First-principles data

* In3BN2As2 in Cm: r2SCAN average B-site bond length (2 nearest neighbors) 1.521 Å